half-Heusler PbPtZr was studied in PBEsol, where its electron effective mass m* equals 0.78 m_0. TlCu3SeS [C2/m] was studied in HSE06, where its electron effective mass m* equals 0.35 m_0. orthorhombic ordered K2Si0.5Ge0.5Sb2 [I222] was studied in LDA (remark: doubtful: the gap is so narrow that the bands may be inverted), where its electron effective mass m* equals 0.42 m_0. monoclinic ordered CdSiP0.5SbAs0.5 [C2] was studied in PBEsol (remark: doubtful: the gap is so narrow that the bands may be inverted), where its electron effective mass m* equals 0.05 m_0. Within r2SCAN+D3(BJ), rhombohedral Zn5CdMgO7 [R3m] is found to have an electron effective mass m* of 0.22 m_0. Within PBEsol, monoclinic Sc3K3Se2STe3 [Cm] (remark: doubtful) is found to have an electron effective mass m* of 0.62 m_0. YScF6 [Fm-3m] was studied in PBEsol (remark: doubtful), where its electron effective mass m* equals 1.91 m_0. BaLi2Te2 [I4/mmm] was studied in LDA (VWN) (remark: doubtful), where its electron effective mass m* equals 0.39 m_0.